Simulation summary

According to AIREBO (force field), a sheet of C (+2% uniaxial strain in its plane, at right angles to a shortest lattice vector) has a lowest optical phonon at the zone centre (negative if imaginary) of 522.1 cm⁻¹. At the PET-MAD-S 1.6 (machine-learned potential) level, InTlTe (space group Pnma) (remark: doubtful: it relaxed to a cell whose proportions differ from the given one's by over 8%) shows a lowest optical phonon at the zone centre (negative if imaginary) of -32.45 cm⁻¹. At the PBEsol level, a sheet of Sb2Se3 shows a lowest optical phonon at the zone centre (negative if imaginary) of 52.60 cm⁻¹. According to PBE, cubic perovskite SrSnO3 has a lowest optical phonon at the zone centre (negative if imaginary) of 54.70 cm⁻¹.